Simulation summary

When a Ga atom (bonded to 4 O; 2.65 Å from the defect) at an O vacancy (charge +2; the missing O was bonded to 2 Ga and 1 Zn; nearest metals Zn at 1.7 Å, Ga at 2.6 Å, Ga at 2.8 Å, Ga at 3.6 Å and Ga at 3.7 Å) in amorphous InGaZnO4 of low density (5.24 g/cm³) is calculated with HSE06 on r2SCAN geometries (remark: such values missed their lab check; a learned potential made the glass; includes a lasting rearrangement of the glass), the NQCC C_Q for Ga-71 is 25.5 MHz.
When a Ga atom (bonded to 4 O; 3.67 Å from the defect) at an O vacancy holding one H (charge +1; as H on metal; the missing O was bonded to 4 Ga; nearest metals Ga at 1.8 Å, Ga at 2.1 Å, Ga at 2.2 Å, Ga at 2.3 Å and Ga at 3.4 Å) in amorphous Ga2O3 is calculated with LAK on r2SCAN geometries (remark: such values missed their lab check; a learned potential made the glass), the NQCC C_Q for Ga-71 is 16.1 MHz.